HSE06 gives the (112̄0) face of Ni₂Ru₅ (R3̄m, rhombohedral) (6.6 Å film) a work function φ of 4.4 eV. r2SCAN gives a two-dimensional structure of CaGe₂P₂ (R3̄m, rhombohedral) (2 layers) (remark: doubtful) a work function φ of 3.8 eV. r2SCAN predicts that the (110) face of W₄Nb (C2/m, monoclinic) (4.2 Å film) has a work function φ of 4.5 eV. LDA predicts that a slab model of the (001) surface of TiZrSi (about 7 Å thick (on the ordered crystal's own axes)) has a work function φ of 3.5 eV. HSE06 gives the (100) surface of TiTa2Nb2 (C2/m) (6.7 Å film) a work function φ of 3.8 eV. PBEsol predicts that the (112̄0) face of Ni₂PtCoSi₅ (P3m1, trigonal) (5.6 Å film) has a work function φ of 4.8 eV. HSE06 predicts that the (101̄0) face of FeMnSi (P6̄2m, hexagonal) (5.5 Å film) has a work function φ of 4.3 eV. WC predicts that the (112̄0) face of Zn₂LaSrSi₂ (P3̄m1, trigonal) (4.2 Å film) has a work function φ of 2.6 eV.